Calculated properties

A free-standing 2D crystal of Bi2Sb2S3Te3 (#12) (1L) was studied in optB88-vdW, where its reciprocal of the direction-averaged inverse hole effective mass equals 0.960 m_e.